DFT results

Q: What does r²SCAN give for hexagonal Zr3Os3BeSi2 in P-62m?
A: The ΔEf is -0.8 eV/atom.

Task: estimate the r²SCAN result for tetragonal Cu2HgSnTe4 in I-42m.
Answer: ΔEf -0.2 eV/atom

Q: What does HSE06 give for rhombohedral SiBrF3 in R3m?
A: The ΔEf is -2.7 eV/atom.

Task: estimate the r²SCAN result for Fe7NiN2 in Fm-3m.
Answer: ΔEf -0.1 eV/atom

Task: estimate the r²SCAN result for La2Co17 in R-3m.
Answer: ΔEf 0.0 eV/atom

Task: estimate the r²SCAN result for hexagonal BiSnSbO6 in P6322.
Answer: ΔEf -1.6 eV/atom

Task: estimate the r²SCAN result for orthorhombic CoBe2B2 in Immm.
Answer: ΔEf 0.0 eV/atom

Q: What does r²SCAN give for rhombohedral NiFe2TiO6 in R3?
A: The ΔEf is -2.0 eV/atom.

Task: estimate the r²SCAN+rVV10 result for Rb3MoI3Br3 in R3c.
Answer: ΔEf -1.3 eV/atom

Task: estimate the r²SCAN+rVV10 result for rhombohedral Tl2Mg(CO3)2 in R-3.
Answer: ΔEf -1.7 eV/atom

Task: estimate the r²SCAN result for tetragonal Cu4CrSe4 in I-42m.
Answer: ΔEf -0.3 eV/atom

Task: estimate the r²SCAN result for CaIrZn4 in Cmcm (no spin).
Answer: ΔEf -0.3 eV/atom

Q: What does r²SCAN give for cubic Cu3Ir4O12 in Im-3?
A: The ΔEf is -0.8 eV/atom.

Task: estimate the r²SCANh result for tetragonal KLiMg2P2 in P4/nmm.
Answer: ΔEf -0.9 eV/atom

Task: estimate the r²SCAN result for cubic EuSnF6 in Fm-3m.
Answer: ΔEf -3.3 eV/atom

In the lab, Na2O (Fm-3m) shows a formation enthalpy of -414.22 kJ/mol, or -1.431 eV/atom (298.15 K).
Task: estimate the r²SCAN result for orthorhombic Na2O in Pnma.
Answer: ΔEf -1.3 eV/atom

Task: estimate the r²SCAN result for cubic MgTiNi2 in Fm-3m.
Answer: ΔEf -0.3 eV/atom

Task: estimate the GGA-PBE result for triclinic CuV2O6 in P-1.
Answer: ΔEf -1.9 eV/atom

Q: What does GGA-PBE give for cubic Rb2KMoF6 in Fm-3m?
A: The ΔEf is -2.6 eV/atom.

Q: What does r²SCAN+rVV10 give for trigonal Ti3Ta6C7Br2 in P3m1?
A: The ΔEf is -0.9 eV/atom.

Task: estimate the HSEsol result for tetragonal LiAlPo2 in I-42d.
Answer: ΔEf -0.6 eV/atom

Q: What does r²SCAN+rVV10 give for monoclinic TlSnF3 in Pc?
A: The ΔEf is -2.3 eV/atom.

Q: What does GGA-PBE give for monoclinic BeBO2F in Cc?
A: The ΔEf is -2.7 eV/atom.

Q: What does r²SCAN+U give for triclinic Na2WTcO6 in P-1?
A: The ΔEf is -2.1 eV/atom.

In experiments on ZnSO4·H2O (C2/c), the formation enthalpy is -1304.5 kJ/mol for ZnSO4(H2O), or -1.5022 eV/atom (298 K).
Task: estimate the GGA-PBE result for gunningite (ZnSO4·H2O).
Answer: ΔEf -1.3 eV/atom

Q: What does r²SCAN+rVV10 give for Rb2PtAs2 in Cmcm?
A: The ΔEf is -0.4 eV/atom.

Q: What does HSE06+D3 give for AuSeBr in P21/m?
A: The ΔEf is 0.0 eV/atom.

Task: estimate the r²SCAN result for triclinic Cu3NiO4 in P-1.
Answer: ΔEf -0.8 eV/atom

Q: What does GGA-PBE give for tetragonal KCuTe in I4/mmm?
A: The ΔEf is -0.5 eV/atom.

Q: What does r²SCAN give for tetragonal CaNiGe3 in I4mm?
A: The ΔEf is -0.4 eV/atom.

Q: What does r²SCAN give for tetragonal RbKLaTaO5 in P4/nmm?
A: The ΔEf is -2.9 eV/atom.

Task: estimate the r²SCAN+U result for tetragonal MgFeF6 in I4/mmm.
Answer: ΔEf -2.7 eV/atom